Simulation summary

According to LAK on r²SCAN geometries, a hydroxyl's H at interstitial H (charge +1) in amorphous In-Ga mixed oxide with a molar In-to-Ga ratio of 3:1 (remark: such values missed their lab check, which had only other elements; a learned potential made the glass; some sites aren't minima in HSE06; some sites include a lasting rearrangement of the glass) has a size of the quadrupole coupling C_Q of ²H (mean over the 3 sites where its O is bonded to 1 In and 1 Ga) of 0.258 MHz.